DFT results

[vdW-DF-C09] Si2GeO6 [C2], +1.6% biaxial strain in the (001) plane: average volume per atom = 12.4 Å^3/atom
[DFT (PBE)] Ba2TiRuO6 [P4/mmm, no. 123], (100) in-plane biaxial strain of +0.5%: unit-cell parameter c = 8.158 Å, volumetric mass density = 6.543 g/cm³, mean distance to the closest neighbouring atom = 2.174 Å, shortest Ti nearest-neighbour distance = 2.001 Å, longest Ti–neighbour distance in the first coordination sphere = 2.019 Å, out-of-plane strain ε⊥ for the (100) orientation = -0.430 %